Compound, Space group, Functional, Calculated least direct gap [eV]
arsenopyrite-type FeSbS, -, HSE06, 1.67
Cd₂SnGeN₄, "Pmn2₁, orthorhombic", HSE06, 0.96